DFT results

Within DFT (PBE), Sr2GeS4 in No. 4 is found to have a calculated smallest direct band-gap energy Eg,dir of 2.50 eV.
Within r²SCAN+U, lithium nickel fluoride (Li3NiF5) in No. 8 is found to have a net magnetization of 0.00 Bohr magnetons per atom.